First-principles data

| Compound | System | Theory | Remark | Result |
|---|---|---|---|---|
| clean rutile GeO₂ (110) surface | ordered monolayer of the thiol C4H10S (R-SH → RS* + H*, R = butyl, H* on a surface anion), 4.2 molecules per nm², 3 per cell | optB88-vdW on rev-vdW-DF2 geometries | this kind of calculation missed its lab check; sensitive to the slab's thickness; such changes were mostly too negative; not every molecule is bonded to the surface; protons moved, so the layer isn't quite the equation's product | surface-dipole contribution to the work function change on coating (vacuum-level step, no band bending) -1.63 eV |
| a single Sb adatom on Si(111), with one Cl on each top Si atom | - | transition-state theory on PBEsol | the same calculation in r2SCAN+rVV10 missed its lab check on barriers; a barrier under about 0.01 eV isn't resolved; the adatom is metastable, as it's lower once it enters or rearranges the surface; the prefactor is assumed, and may be tenfold off; only a scale, as the barrier is under 3 kT | surface-diffusion hop rate per path, lowest-barrier direction, 25 °C 4.7e+12 s⁻¹; surface-diffusion hop rate per path, lowest-barrier direction, 100 °C 6.3e+12 s⁻¹; surface-diffusion hop rate per path, lowest-barrier direction, 250 °C 9.3e+12 s⁻¹; surface-diffusion hop rate per path, lowest-barrier direction, 400 °C 1.2e+13 s⁻¹ |